DFT results

Crystal  Space group  Theory  Result
Hf4 In3 N3 Ti2  No. 15  r2SCAN  density of states at the Fermi level with spin-orbit coupling 0.41 per eV per atom
Ga5 Pd1 Pt1 Sr1  No. 44  r2SCAN  bulk elastic modulus 82 GPa
Fe3 Ga2 La5  No. 199  r2SCAN  gallium 4s occupation number per atom 1.2; Ga 4s-band center vs. E_F (occupied states) -6.38 eV; gallium 4p occupation number per atom 2.3; Ga 4p-band center vs. E_F (occupied states) -1.93 eV
Sc5Ir2Sn4  Pbam  r2SCAN  atomic volume 20.5 Å^3/atom